1. Zn6SeSTe4 in C2, monoclinic: Stillinger-Weber (force field) Voigt–Reuss–Hill shear modulus 29.01 GPa, aggregate Young's modulus Y (VRH) 77.00 GPa, ω_max(Γ) of the simulation cell 407.4 1/cm, mixing enthalpy with respect to C222 Zn3SeTe2 and C222 Zn3STe2 0.281 meV per atom
2. LiY3S3TeSe in P-6, hexagonal: DFT (LDA) orientationally averaged effective hole mass (harmonic average) 0.709 m₀, mixing enthalpy with respect to P-62m LiY3S3Se2 and P-62m LiY3S3Te2 -3.157 meV per atom